First-principles data

Crystal & Symmetry & Case & Functional & Remark & Result & experiment \\
\hline
NbNiAl2 & Fm-3m & at 4.5 GPa & PBEsol & - & density 6.194 g/cm^3; average nearest-neighbor distance 2.616 Å; mean bond length between the Nb site and its 12 nearest neighbours 2.751 Å & - \\
trigonal Ga$_{2}$AlSbAs$_{2}$ & P3m1 & +1% (10$\bar{1}$0) biaxial strain & PBEsol & - & c lattice constant 10.20 Å; density 4.840 g/cm^3; average nearest-neighbor distance 2.495 Å; distance from arsenic to the closest atom in its first coordination shell 2.458 Å; maximum first-shell As–neighbour separation r$_{max}$ 2.511 Å; ε$_{⊥}$ (normal to the (10$\bar{1}$0) plane) -0.664 % & - \\
trigonal intermetallic PtNiCu$_{3}$ & P3m1 & - & PBE & doubtful: it includes the strain energy of another functional's geometry & formation energy from the elements 0.16 eV atom⁻¹ & - \\
trigonal GaBP$_{2}$ & P3m1 & (0001)-plane biaxial strain: +1.6%, cell clamped out of plane & PBEsol & - & average nearest-neighbor distance 2.091 Å; distance from phosphorus to the closest atom in its first coordination shell 1.982 Å; maximum first-shell P–neighbour separation r$_{max}$ 2.345 Å & - \\
tetragonal lanthanum yttrium aluminum oxide (LaYAl$_{2}$O$_{6}$) & I$\bar{4}$2m & uniaxial [110] strain of +2.4% & SevenNet-0 (machine-learned potential) & - & energy difference ΔE with respect to the unstrained lattice 3.937 meV per atom; σ$_{uniaxial}$ (tensile > 0) 4.784 GPa & - \\
PtPdSi2 & Pmc21 & +3.6% biaxial strain in the (010) plane & PBE & - & near-Fermi-level density of states (DOS, window half-width ≈ 0.2 eV) 0.255 states/eV per atom; energy difference ΔE with respect to the unstrained lattice 25.57 meV per atom; half-trace of the in-plane stress tensor (compression negative) 7.113 GPa & - \\
monoclinic beryllium magnesium oxide (Be$_{3}$MgO$_{4}$) & Pm & - & PBE & - & calculated band-gap energy 5.60 eV & - \\
trigonal intermetallic Fe$_{3}$Co$_{2}$Pt & P$\bar{3}$m1 & - & MACE-MPA-0 (machine-learned potential) & - & lowest optical phonon frequency at Γ (imaginary shown as negative) 118.7 cm⁻¹ & - \\
6H-SiC & - & - & r²SCAN & - & calculated lowest direct bandgap 3.555 eV & SiC (3C, F-43m): smallest direct gap 6.0 eV (298 K) \\
Mn2Al4O9 & Pbam & - & r²SCAN & - & maximum atom-resolved spin moment 3.750 Bohr magnetons & - \\
orthorhombic intermetallic Fe$_{4}$Ni$_{3}$ & Immm & -3.6% (001) biaxial strain & PBEsol & - & maximum first-shell Ni–neighbour separation r$_{max}$ 2.633 Å; ε$_{⊥}$ (normal to the (001) plane) 2.775 % & - \\
SnGeSi2O8 & P2/m & - & PBE & - & electron band mass 0.28 m₀ & - \\
Sr4RhMnO8 & P4/mmm & - & PBE+U & - & V/N 13.7 Å³ per atom & - \\
orthorhombic ordered Ge$_{0.5}$Si$_{2}$Sn$_{0.5}$C$_{2}$ & Imm2 & +1% (001) biaxial strain & PBE & doubtful & energy difference ΔE with respect to the unstrained lattice 2.270 meV per atom & - \\
sulvanite-type TaCu$_{3}$Te$_{4}$ & - & - & PBEsol & - & V/N 25.2 Å³ per atom & - \\
trigonal TiSiC$_{2}$ & P3m1 & - & WC & - & calculated band-gap energy 1.12 eV & - \\
NiO2 & Cmcm & on the lattice of CuO2 & r2SCAN+rVV10 & - & near-Fermi-level density of states (DOS, window half-width ≈ 0.2 eV) 0.584 states/eV per atom & - \\
hexagonal BN & P$\bar{6}$m2 & +4.5% (0001) biaxial strain & GFN1-xTB (tight binding) & - & energy difference ΔE with respect to the unstrained lattice 110.3 meV per atom; half-trace of the in-plane stress tensor (compression negative) 38.52 GPa & - \\
LiLaSn2O6 & P4/mmm & - & PBEsol & - & V/N 13.2 Å³ per atom & - \\
LiPtInPb & F-43m & - & PET-OMat-S (machine-learned potential) & - & B$_{0}$ 62 GPa & - \\
MnCoS & F-43m & - & LDA & - & near-Fermi-level density of states (DOS, window half-width ≈ 0.2 eV) 0.617 states/eV per atom; mean Fermi velocity ⟨v$_{F}$⟩ 2.481 10⁵ m/s; spin polarisation of the electronic states near the Fermi level 97.94 %; maximum atom-resolved spin moment 3.058 Bohr magnetons & - \\
tetragonal tin zinc oxide (SnZnO$_{2}$) & P4mm & - & SevenNet-l3i5 (machine-learned potential) & doubtful: it includes the strain energy of another functional's geometry & formation energy from the elements -1.15 eV atom⁻¹ & - \\
orthorhombic iron cobalt nickel boride (FeCoNi$_{2}$B$_{2}$) & Fmm2 & uniaxial [010] strain of +1.2% & RPBE & - & net spin moment 0.54 μ_B/atom & - \\
rhombohedral gallium aluminum oxide (GaAlO$_{3}$) & R3c & - & PBEsol & - & a 4.890 Å; c lattice constant 13.20 Å; density 5.273 g/cm^3; average nearest-neighbor distance 1.885 Å; distance from oxygen to the closest atom in its first coordination shell 1.878 Å; maximum first-shell O–neighbour separation r$_{max}$ 2.095 Å & - \\
rhombohedral lithium vanadium fluoride (LiVF$_{3}$) & R$\bar{3}$ & +1% (0001) biaxial strain & PBEsol & - & maximum atom-resolved spin moment 2.337 Bohr magnetons; energy difference ΔE with respect to the unstrained lattice 0.120 meV per atom; half-trace of the in-plane stress tensor (compression negative) 0.771 GPa & - \\
InAl2P3 & I-4m2 & - & PET-MAD-S 1.6+D3(BJ) (machine-learned potential) & - & V/N 21.8 Å³ per atom & - \\
tetragonal TiSn$_{2}$SiO$_{8}$ & I$\bar{4}$m2 & - & SevenNet-l3i5 (machine-learned potential) & - & formation energy from the elements -2.09 eV atom⁻¹ & - \\
GaSc3N4 & P-6m2 & - & PET-MAD-S 1.6 (machine-learned potential) & - & V/N 12.8 Å³ per atom & - \\
B2 NiAl & Pm-3m & -0.5% biaxial strain in the (001) plane & revPBE & - & near-Fermi-level density of states (DOS, window half-width ≈ 0.2 eV) 0.429 states/eV per atom; mean Fermi velocity ⟨v$_{F}$⟩ 7.151 10⁵ m/s & - \\
tetragonal HfGeO$_{4}$ & I4$_{1}$/a & (001)-plane biaxial strain: +3%, cell clamped out of plane & rev-vdW-DF2 & - & calculated lowest direct bandgap 3.805 eV & - \\
orthorhombic ordered Zr$_{0.125}$Ti$_{0.875}$Si & Pmmm & uniaxial [100] strain of -1% & PBE & - & near-Fermi-level density of states (DOS, window half-width ≈ 0.4 eV) 0.562 states/eV per atom & - \\
tetragonal intermetallic KCo$_{4}$In$_{2}$ & I4/mcm & - & PBE & - & formation energy from the elements 0.21 eV atom⁻¹ & - \\